First-principles data

At the r²SCAN+rVV10 level, wurtzite-type GaN with scandium substituted on 37.5% of the cation sites (stress-free, one quasi-random Ga30Sc18N48 cell) (remark: not checked against measurements) shows an electromechanical coupling factor kt² of 11.7 %.
According to harmonic transition-state theory on rev-vdW-DF2, CH3C(NH)NH2* → CH3C(N)NH2* + H* on Co(0001) (remark: this method missed its lab check on barriers) has a base-10 logarithm of the forward reaction rate constant in s⁻¹ at 200 °C of 6.6, a base-10 logarithm of the forward reaction rate constant in s⁻¹ at 300 °C of 7.8, a base-10 logarithm of the forward reaction rate constant in s⁻¹ at 400 °C of 8.6, a log10 of the reverse rate constant in s⁻¹ at 300 °C, per site at unit coverages of 0.0 and a log10 γ at 300 °C, γ = reaction probability per gas-surface collision of 0.0.
According to PBE0-D3(BJ), the gas-phase reaction Hf(iBu)4 → Hf(iBu)3 + iBu (remark: not checked against measurements) has a BDE_298 of 315.1 kJ/mol and a reaction entropy ΔS_r (298 K, 1 bar) of 206 J/(mol K).
According to optB88-vdW//r²SCAN+rVV10, the reaction Mo(C6H6)2 → Mo(C6H6)* + C6H6 on Cu2O(100) with 5.6 bridging OH per nm² (a model of copper's native oxide) (1.43 nm² cell) (remark: r2SCAN+rVV10 missed its lab check on barriers; a higher saddle may lie on the way; a lower path may exist; a structure isn't fully relaxed; an unconfirmed saddle; its electronic state is in doubt) has a TS energy relative to separated reactants of 0.62 eV.
At the PBE0-D3(BJ)/SMD//B3LYP-D4 level, the aqueous cleavage of the Al-O bond of Al(OH)2(H2O)-OSi(OH)3 (a cluster model of a silicate of Al) by two HF (3 further explicit waters, etchant at 1 mol/L, its parts already together, a path on which the metal first binds the new group) (remark: this method missed its lab check; includes the metal's uptake of water; the metal may hold too few waters; forms with a further bridge, which can be much lower, were left out) shows a G(INT3) − G(separated reactants) at 25 °C with the bond intact and a new non-water group bound to the metal of -54.4 kJ/mol, a ΔG(TS4) vs. separated reactants (Al–O cleavage, 25 °C) of -44.8 kJ/mol and a Gibbs free energy change from the separated reactants to the product complex at 25 °C of -71.8 kJ/mol.
At the one-shot HSE06 on r²SCAN+rVV10 orbitals and geometries level, a free-standing (101) film of 6 cation layers cut from tetragonal (P42/nmc) HfO2 (indexed on a 3.6 × 3.6 × 5.2 Å cell, with 2 H2O taken up on each face per 45 Å² cell) (remark: not checked against measurements; sensitive to the arrangement of H; the k-mesh can miss a band edge) shows an electron affinity E_ea of the termination with the higher vacuum energy, using the bulk conduction band edge of 1.87 eV and an E_ea relative to the bulk conduction-band edge (face with the lower vacuum energy) of 1.79 eV.
At the PBEsol on HSE06 geometries level, a vacancy of O next to a vacancy of O in monoclinic ZrO2 [P21/c] (charge +1, spin 1/2, on the O site with 4 Zr at a mean 2.21 Å and the O site with 3 Zr at a mean 2.09 Å, about C1 symmetry, nucleus: Zr with 6 O at 2.05 to 2.18 Å, 4.14 Å from the atom with the most spin) (remark: hardly checked against measurements for such a metal; much of the isotropic part may be the PAW potential's error; the isotropic part is numerically unsure by about 3 MHz; the orbital term is left out, and may be large; the isotropic part lacks core polarization) shows a ⁹¹Zr Fermi contact term A_iso of -55.5 MHz.
According to transition-state theory on HSE06-D3(BJ)//r²SCAN+rVV10, the reaction MoCp2H2 → MoH(C5H5)2* + H* (opening one of the surface's Si-Si bonds; MoCp2H2 = bis(cyclopentadienyl)dihydridomolybdenum) on Si(100)-(2×1), with one H on each dimer atom (1.18 nm² cell, gas at 10 Pa) (remark: r2SCAN+rVV10 missed its lab check on sticking probabilities; the product can fall back, so it assumes a further step that takes 1 s) has a log10 of the site-normalized net reaction rate in s⁻¹ at 150 °C, with competing channels neglected of -10.6, a log10 of the site-normalized net reaction rate in s⁻¹ at 250 °C, with competing channels neglected of -8.8, a log10 of the site-normalized net reaction rate in s⁻¹ at 350 °C, with competing channels neglected of -8.9 and a log10 of the site-normalized net reaction rate in s⁻¹ at 450 °C, with competing channels neglected of -9.5.